{"compound": "CoNi2", "space_group": "I4/mmm", "system": "+1% biaxial strain in the (001) plane", "method": "EAM (force field)", "lowest optical phonon frequency at Γ (imaginary shown as negative) [cm^-1]": 154.1}
{"compound": "cubic InLaF6", "space_group": "#225", "system": "(001) biaxial strain, ε = +2%", "method": "DFT (PBEsol)", "ΔE vs. the undeformed cell [meV per atom]": 10.03, "avg. in-plane stress (+ = tension) [GPa]": 3.602}
{"compound": "tetragonal Ga2Se3", "space_group": "#109", "system": "+2.4% biaxial (001) strain at constant perpendicular cell length", "experimental value": "unstrained Ga2Se3 (phase not stated): band gap 1.9 eV", "method": "HSE06 hybrid DFT", "computed electronic band gap [eV]": 2.65}
{"compound": "TiNi2Al9", "space_group": "P-1", "method": "BEEF-vdW", "density of states within about 0.4 eV of the Fermi energy [states/eV per atom]": 0.485}